* In4AuSb4As (space group Imm2): GGA-PBEsol longitudinal wave velocity of the polycrystalline aggregate 3.049 km s⁻¹, speed of sound (shear waves, polycrystal) 1.146 km s⁻¹, Debye temperature (elastic) 122.0 K
* Sb2N4SeS3 (space group Cm): rVV10 (remark: doubtful: the differences between the cells may be largely numerical noise or rounding) maximum zone-centre vibrational frequency of the computational cell 2306 1/cm
* Cs2ThCl4I2 (space group C2/m): r²SCAN mean nearest-neighbour distance of I 3.120 Å
* Tl3H2Br (space group Immm), external pressure of 1.5 GPa: CHGNet 0.3.0 (machine-learned potential) wavenumber of the lowest-lying optical phonon at the Brillouin zone centre (negative if imaginary) -45.06 1/cm
* NiSi2P3 (space group Imm2): r²SCAN ΔH_f -0.32 eV per atom
* Ti2VSi3 (space group Amm2), external pressure of 12 GPa: r²SCAN wavenumber of the lowest-lying optical phonon at the Brillouin zone centre (negative if imaginary) 175.9 1/cm
* TiNbMo6 (space group Amm2): GGA-PBEsol electronic density of states near the Fermi level (within about 0.2 eV) 0.579 states/eV per atom, Hill-averaged shear modulus G_H 100.1 GPa, polycrystalline Young's modulus (Hill) 264.4 GPa, ν_VRH 0.321, longitudinal wave velocity of the polycrystalline aggregate 6.294 km s⁻¹, speed of sound (shear waves, polycrystal) 3.233 km s⁻¹
* Ni5In (space group C2/m): GGA-PBEsol mass density 9.600 g/cm³, ⟨d_NN⟩ 2.488 Å, a-axis length 4.412 Å, unit cell dimension b 7.732 Å, c 4.374 Å, β (conventional cell) 108.8 deg
* PtTiNb2S8 (space group P3m1), -1.2% (0001) biaxial strain: HSE12s+SOC computed bandgap energy 0.00 eV
* CoGe (space group Pnma), -2% (010) biaxial strain: HSE electronic density of states near the Fermi level (within about 0.2 eV) 0.516 states/eV per atom, strain energy 8.878 meV atom⁻¹, mean biaxial stress (tension positive) -3.628 GPa
* Co2NiMgC (space group P4/mmm): PBEsol+DMFT largest local d moment surviving at long times in the paramagnet 0.336 μ_B, maximum equal-time d-shell moment 1.416 μ_B, m*/m_band 1.746
* KGdTe2 (space group R-3m), +1.6% [0001] uniaxial strain, lateral dimensions fixed: r2SCAN+SOC total magnetic moment per atom 1.74 μ_B/atom
* Sn2PtSe6 (space group P-3m1): rev-vdW-DF2 compression modulus 40 GPa
* Li2GeSe3 (space group Imm2), +1% (001) biaxial strain: DD-RSH-CAM computed bandgap energy 2.15 eV
* BaO4IBr (space group Aea2): r²SCAN static ε_r 6.7
* Si3GeSn2 (space group I-4m2), +3% biaxial (001) strain at constant perpendicular cell length: PBEsol+SOC strain energy 19.81 meV atom⁻¹, mean biaxial stress (tension positive) 3.914 GPa
* CsAu2RhCl6 (space group R-3): r²SCAN (remark: doubtful) directional harmonic mean hole mass ⟨1/m_h*⟩⁻¹ 3.173 m0
* Tl4SbBi3 (space group P-43m): AM05 electronic density of states near the Fermi level (within about 0.2 eV) 0.182 states/eV per atom
* SrHfAu2 (space group P4/mmm): optB86b-vdW (remark: without LO-TO splitting) top zone-centre optical mode 139 1/cm
* Ra2Be4AsP3 (space group Amm2): r²SCAN ΔH_f -0.77 eV per atom
* TlGeGaF6 (space group P3): GGA-PBEsol volume per atom 17.1 Å³/atom
* Ga3Al2P3Sb2 (space group Imm2): GGA-PBEsol longitudinal wave velocity of the polycrystalline aggregate 5.370 km s⁻¹, speed of sound (shear waves, polycrystal) 3.071 km s⁻¹, Debye temperature (elastic) 355.8 K
* Li2TlAsS4 (space group I-42m): MACE-MPA-0 (machine-learned potential) volume per atom 23.1 Å³/atom
* NbTe2 (space group R3m): rVV10 electronic density of states near the Fermi level (within about 0.2 eV) 1.017 states/eV per atom, average Fermi velocity 2.372 10⁵ m/s
* Ca4Te3O (space group Pm-3m): MS1 ΔH_f -1.65 eV per atom
* BeCdSi2P4 (space group I-4): r²SCAN ΔH_f -0.32 eV per atom
* Ca2MgO3 (space group P-3m1): r2SCAN+D3(BJ) relative permittivity ε_r (electronic contribution, averaged over directions) 3.453, orientationally averaged refractive index in the long-wavelength limit 1.858, extraordinary minus ordinary refractive index -0.001
* Ca2HfVSb4 (space group P2/m): GGA-PBEsol electronic density of states near the Fermi level (within about 0.2 eV) 0.575 states/eV per atom, near-E_F spin polarization 60.38 %, Hill-averaged shear modulus G_H 26.74 GPa, polycrystalline Young's modulus (Hill) 69.71 GPa, largest local spin magnetic moment μ_spin 1.725 μ_B, ν_VRH 0.304
* Zn4TeSe3 (space group P-43m): r²SCAN directional harmonic mean hole mass ⟨1/m_h*⟩⁻¹ 0.259 m0, maximum zone-centre vibrational frequency of the computational cell 199.9 1/cm, enthalpy of mixing ΔH_mix from the F-43m end members ZnTe and ZnSe 19.85 meV atom⁻¹
* Cu2NiSiO4 (space group P2/m): HSE CBM effective mass 0.69 m0
* Sr2RuH6 (space group Fm-3m), +1% (001) biaxial strain: mBEEF strain energy 0.753 meV atom⁻¹, mean biaxial stress (tension positive) 1.169 GPa
* CaZrIr2Al (space group I-4m2): r2SCAN+D3(BJ) electronic density of states near the Fermi level (within about 0.2 eV) 0.472 states/eV per atom, direction-averaged Drude plasma frequency 3.472 eV, in-plane Drude plasma frequency 3.328 eV, c-axis Drude plasma frequency 3.744 eV, ρ × λ (directional average) 18.84 10⁻¹⁶ Ω m², product of resistivity and electron mean free path in the ab plane 21.44 10⁻¹⁶ Ω m²